Simulation summary

Calculations on the reaction HCOOH* → COOH* + H* on Ir(211) precovered with 12.8 F per nm² (1.09 nm² cell) with harmonic transition-state theory on RPBE//rev-vdW-DF2 (remark: the layer rearranges into a higher form than its reference, and a lower one may exist) yield a log10 of the forward rate constant in s⁻¹ (200 °C) of -5.5, a log10 of the forward rate constant in s⁻¹ (300 °C) of -2.4, a log10 of the forward rate constant in s⁻¹ (400 °C) of -0.2 and a log10 of the backward rate constant in s⁻¹ (300 °C, per site at unit coverages) of -1.6.
With harmonic transition-state theory on RPBE//rev-vdW-DF2, we obtain for the reaction Ru(dmbd)(CO)3* → Ru(dmbd)(CO)2* + CO* on Ru(0001) precovered with 10.1 H per nm² (1.59 nm² cell, dmbd: 2,3-dimethylbutadiene) (remark: a ligand is bound by another atom than usual; the search may have missed a lower arrangement of the layer; may be too fast, as any rise to the separated fragments isn't counted) a log10 of the forward rate constant in s⁻¹ (200 °C) of 13.0, a log10 of the forward rate constant in s⁻¹ (300 °C) of 13.1 and a log10 of the forward rate constant in s⁻¹ (400 °C) of 13.1.
With harmonic transition-state theory on RPBE//rev-vdW-DF2, we obtain for the reaction Rh(C2H4)2(acac)* → Rh(C2H4)(acac)* + C2H4* on Rh(111) precovered with 5.1 C2H5 per nm² (1.57 nm² cell, acac: acetylacetonate) (remark: the barrier may be too high, as the path starts above the reactants' lowest state; no saddle, and the path may rise further; may be too fast, as any rise to the separated fragments isn't counted; the reactant is unbound in this method, so this means little) a log10 of the forward rate constant in s⁻¹ (200 °C) of -15.4, a log10 of the forward rate constant in s⁻¹ (300 °C) of -10.6 and a log10 of the forward rate constant in s⁻¹ (400 °C) of -7.2.
Calculations on the reaction MoCp(CO)2(NO)* + O* → Mo(cyclo[CCHCHCHCH])(CO)2(NO)* + OH* on Mo(111) with harmonic transition-state theory on rev-vdW-DF2 (remark: this method missed its lab check on barriers; an adsorbate's ring lies on the surface, and has nearly left its metal; further bonds break past the saddle) yield a log10 of the forward rate constant in s⁻¹ (200 °C, per site at unit coverages) of 1.4, a log10 of the forward rate constant in s⁻¹ (300 °C, per site at unit coverages) of 3.4 and a log10 of the forward rate constant in s⁻¹ (400 °C, per site at unit coverages) of 4.8.